cubic strontium calcium chloride (Sr3CaCl8) in Pm-3m, No. 221 by TPSS => formation energy -2.53 eV/atom
In4AsSb3 in P3m1 by vdW-DF-cx (remark: doubtful: it includes the strain energy of another functional's geometry) => formation energy -0.04 eV/atom
Cs2AgAs in Cmcm, +3% biaxial strain in the (001) plane by PBEsol => calculated smallest direct gap 1.038 eV
ZnYPd2 in P4/mmm by PET-OMat-S (machine-learned potential) => volume 18.1 Å³/atom
rhombohedral Zn2Mg3S3Se2 in R3m, No. 160, uniaxial ε_[1-100] = -2.25%, ε_⊥ = 0 by HSE06 => calculated smallest direct gap 3.173 eV
WRu2Ag in Cmcm by PBEsol => bulk modulus 259 GPa
cubic V6GeAs in Pm-3, No. 200 by r2SCAN => phonon-limited resistivity at 300 K 90.6 μΩ cm
rhombohedral magnesium cadmium zinc oxide (MgCd2ZnO4) in R3m, No. 160, [0001]–[11-20] shear strain: +5.4% by HSE06 => calculated band gap 1.53 eV
CaRuCoAs2 in I-4m2 by HSE06 (remark: doubtful: it relaxed to a cell whose proportions differ from the given one's by over 8%) => bulk modulus 108 GPa
orthorhombic intermetallic TaTiW in Imma, No. 74 by r2SCAN => formation energy -0.01 eV/atom
monoclinic Y2C3N6 in C2/m, No. 12 by vdW-DF-C09 => formation energy -1.05 eV/atom
monoclinic InAl2GaAsBi3 in Pm, No. 6, external pressure of 2 GPa by PET-MAD-S 1.6 (machine-learned potential) => lowest optical phonon at the zone centre (negative if imaginary) 23.38 cm⁻¹
CsCl-type KH in Pm-3m, No. 221, biaxially strained by -2.4% in the (001) plane by PBEsol => energy relative to the unstrained cell 4.181 meV/atom, mean in-plane stress, positive in tension -1.444 GPa
hexagonal tantalum palladium germanide (TaPdGe) in P63mc, No. 186 by MS2 => volume 15.6 Å³/atom
tetragonal MnNa2I5Br in I4mm, No. 107 by HSE06 => formation energy -0.86 eV/atom
Ga2Al2N3Sb in P3m1, at 5 GPa by HSE06 => volume 13.9 Å³/atom
tetragonal intermetallic MoVFeAl in P4mm, No. 99, same cell size and shape as MoMnFeAl by r2SCAN => net magnetic moment 0.67 μB/atom
rhombohedral Sc2CF2 in R-3m, No. 166 by PET-MAD-S 1.6+D3(BJ) (machine-learned potential) (remark: without LO-TO splitting) => highest zone-center phonon frequency 685 cm-1
trigonal VHf3C2Si2 in P3m1, No. 156 by PET-OMat-S (machine-learned potential) => volume 14.5 Å³/atom
BaSrAsI in R3m, +0.8% biaxial strain in the (11-20) plane by r2SCAN => calculated smallest direct gap 1.710 eV
monoclinic AgSb3O6 in P2/m, No. 10 by MACE-MPA-0 (machine-learned potential) (remark: without LO-TO splitting) => highest zone-center phonon frequency 610 cm-1
hexagonal intermetallic PdNi5 in P-6m2, No. 187 by EAM (force field) => volume 11.8 Å³/atom
cubic intermetallic ZrMoV4 in F-43m, No. 216 by mBEEF => density of states within about 0.2 eV of the Fermi level 1.381 states/eV per atom
orthorhombic intermetallic Nb5Pt in Cmmm, No. 65 by r2SCAN => elastic Debye temperature 330.9 K
2H-SiC in P63mc, No. 186 by evGW0@r2SCAN => calculated band gap 3.28 eV; vs measured: band gap 3.2 eV (2H)
rhombohedral Au3Na2KSbP in R3m, No. 160, biaxially strained by -0.8% in the (0001) plane by r2SCAN+rVV10 => calculated band gap 0.17 eV
tetragonal Al2GeS in I-42d, No. 122, biaxially strained by -1% in the (110) plane by LDA => volume 20.9 Å³/atom
tetragonal gallium aluminum phosphide (GaAlP2) in P-4m2, No. 115 by PBEsol => lowest optical phonon at the zone centre (negative if imaginary) 90.24 cm⁻¹, mean lattice thermal conductivity at 300 K 40.60 W/(m K), lattice thermal conductivity across the c axis at 300 K 45.17 W/(m K), lattice thermal conductivity along the c axis at 300 K 31.45 W/(m K), mean lattice thermal conductivity at 300 K with a single isotope of each element 41.70 W/(m K)
MgCd3S2Se2 in R3m, +2% biaxial strain in the (0001) plane, other dimensions held by r2SCAN+SOC => calculated band gap 0.53 eV
L12 Cu3Al in Pm-3m by r2SCAN (remark: without LO-TO splitting) => highest zone-center phonon frequency 304 cm-1
trigonal AlIn3P2Sb2 in P3m1, No. 156 by r2SCAN => lowest optical phonon at the zone centre (negative if imaginary) 27.77 cm⁻¹
Mg4ZnCdO6 in C2/m by OFR2 => volume 10.0 Å³/atom